Computed values

| Crystal | Space group | Functional | Remark | Result |
|---|---|---|---|---|
| CaSb4 | P21/c | PBEsol | - | shear modulus (Hill average) 8.26 GPa; Young's modulus (Hill average) 22.46 GPa; Poisson's ratio (Hill average) 0.360; longitudinal speed of sound in a polycrystal 2.743 km/s; transverse speed of sound in a polycrystal 1.284 km/s |
| MgHf3Ir2NiIn2 | Amm2 | SevenNet-0 (machine-learned potential) | doubtful: it relaxed to a cell whose proportions differ from the given one's by over 8% | shear modulus (Hill average) 19.24 GPa; Young's modulus (Hill average) 54.59 GPa; Poisson's ratio (Hill average) 0.419; longitudinal speed of sound in a polycrystal 3.339 km/s; transverse speed of sound in a polycrystal 1.248 km/s; elastic Debye temperature 159.7 K |
| Ni5AlAs | P4/mmm | PET-OMat-S (machine-learned potential) | - | shear modulus (Hill average) 74.28 GPa; Young's modulus (Hill average) 194.8 GPa; elastic constant C11 236.1 GPa; elastic constant C12 131.2 GPa; elastic constant C13 146.0 GPa; elastic constant C33 228.2 GPa |
| orthorhombic Al4PtCo2 | #44 | EAM (force field) | doubtful: it relaxed to a cell whose proportions differ from the given one's by over 8% | shear modulus (Hill average) 48.67 GPa; Young's modulus (Hill average) 128.8 GPa; Poisson's ratio (Hill average) 0.323; longitudinal speed of sound in a polycrystal 5.182 km/s; transverse speed of sound in a polycrystal 2.651 km/s; elastic Debye temperature 363.3 K |
| tetragonal NiCo5Al2 | #139 | PET-OMat-S (machine-learned potential) | - | shear modulus (Hill average) 44.16 GPa; Young's modulus (Hill average) 122.0 GPa; elastic constant C11 271.3 GPa; elastic constant C12 92.30 GPa; elastic constant C13 154.1 GPa; elastic constant C33 194.3 GPa |
| monoclinic Sc2HgCu2S5 | #8 | MACE-MPA-0 (machine-learned potential) | - | shear modulus (Hill average) 12.83 GPa; Young's modulus (Hill average) 35.82 GPa; Poisson's ratio (Hill average) 0.395; longitudinal speed of sound in a polycrystal 4.173 km/s; transverse speed of sound in a polycrystal 1.736 km/s; elastic Debye temperature 207.0 K |
| triclinic C16Cl8N2 | #2 | PET-OMat-S+D3(BJ) (machine-learned potential) | - | shear modulus (Hill average) 6.65 GPa; Young's modulus (Hill average) 16.81 GPa; Poisson's ratio (Hill average) 0.264 |
| rhombohedral ordered Cd0.4Zn0.6S0.2Te0.8 | #160 | MACE-MPA-0 (machine-learned potential) | - | shear modulus (Hill average) 14.53 GPa; Young's modulus (Hill average) 38.97 GPa; elastic constant C11 60.62 GPa; elastic constant C12 33.87 GPa; elastic constant C13 24.60 GPa; elastic constant C33 82.07 GPa |
| tetragonal CuNiCo2 | #99 | PET-OMat-S (machine-learned potential) | - | shear modulus (Hill average) 80.71 GPa; Young's modulus (Hill average) 209.9 GPa; elastic constant C11 308.8 GPa; elastic constant C12 76.48 GPa; elastic constant C13 145.1 GPa; elastic constant C33 228.9 GPa |
| tetragonal Ca2PH | #129 | PET-OMat-S (machine-learned potential) | - | shear modulus (Hill average) 32.55 GPa; Young's modulus (Hill average) 80.63 GPa; elastic constant C11 77.70 GPa; elastic constant C12 44.49 GPa; elastic constant C13 19.63 GPa; elastic constant C33 145.0 GPa |
| tetragonal GaInNi6N | #131 | PET-OMat-S (machine-learned potential) | - | shear modulus (Hill average) 51.64 GPa; Young's modulus (Hill average) 140.8 GPa; highest zone-centre vibration of the computed cell 580.1 cm⁻¹; energy relative to the F-43m order -11.78 meV/atom; Poisson's ratio (Hill average) 0.363; longitudinal speed of sound in a polycrystal 5.229 km/s |
| orthorhombic ordered ZnSe0.125Te0.875 | #25 | PET-OMat-S (machine-learned potential) | - | shear modulus (Hill average) 20.85 GPa; Young's modulus (Hill average) 54.00 GPa; Poisson's ratio (Hill average) 0.295; longitudinal speed of sound in a polycrystal 3.646 km/s; transverse speed of sound in a polycrystal 1.967 km/s; elastic Debye temperature 213.3 K |